Calculated properties

PET-OMAD-S+D3(BJ) (machine-learned potential) run on Pd2 Pt1 S5 Se1, two-dimensional structure (remark: doubtful: the cell and its end members may not have kept one structure) finished: energy of mixing from Pt3SeS5 and Pd3SeS5 as such sheets = -2.445 meV/atom